Formula & System & Functional & Remark & Result \\
\hline
α-cristobalite SiO$_2$(101) with 4.9 single Si-OH groups per nm² & reaction O-SiMe3* + WF6 → O-WF5* + SiMe3F (inhibitor's displacement; following O-H* + SiMe3(NMe2) → O-SiMe3* + HNMe2; the grafted Si is bonded to one O of the surface), periodic surface cell, 1.63 nm² & transition-state theory on ωB97M-V//r²SCAN+rVV10 & not checked against measurements; a higher saddle may lie on the way & log k (base 10, s⁻¹) referenced to the adsorbed state, T = 300 °C -4.8; log k (base 10, s⁻¹) referenced to the adsorbed state, T = 400 °C -2.7 \\
dimer-reconstructed Si(100)-(2×1) surface with each dimer atom capped by one F & etch step (*Si)2GeF2 → the surface without it + GeF2(g) (GeF2 leaving; once the site has reacted with 1 F2; Ge in place of the reacting Si atom), 1.18 nm^2 surface supercell & transition-state theory on HSE06-D3(BJ)//r²SCAN+rVV10 & r2SCAN+rVV10 missed its lab check on barriers; the products lie above the transition state & log10(k [s⁻¹]) of the activated step at 25 °C -21.1; log10(k [s⁻¹]) of the activated step at 250 °C -6.0; log10(k [s⁻¹]) of the activated step at 600 °C 2.1 \\